{"compound": "Bi4TeSe2", "space_group": "C2/m", "method": "PET-OMAD-S+D3(BJ) (machine-learned potential)", "remark": "doubtful", "mixing energy relative to Bi4Te3 and Bi4Se3 in the R-3m structure [meV/atom]": 12.98}